Compound & Space group & Theory & Intraband plasma frequency [eV] & RMS Fermi velocity [×10⁵ m/s] & ρ$_{0λ}$ product [×10⁻¹⁶ Ω m²] & ħω_p,min [eV] & Highest plasma frequency ω$_{p}$ in any direction [eV] & ρλ along the most favorable axis [×10⁻¹⁶ Ω m²] \\
\hline
Pd5SnSi & P4/mmm & r²SCAN & 3.48 & 7.02 & 29.9 & 3.38 & 3.69 & 26.0 \\
Au$_{2}$Pd$_{6}$Ca & P4$_{2}$/mnm & r²SCAN & 3.66 & 3.24 & 14.5 & 3.65 & 3.67 & 13.5 \\
Mg4NiRh & I422 & r²SCAN & 5.71 & 7.88 & 12.2 & 4.52 & 6.22 & 10.4 \\
Mg3Ag2Bi & P4/mmm & r²SCAN & 6.61 & 11.3 & 13.3 & 5.56 & 7.07 & 12.1 \\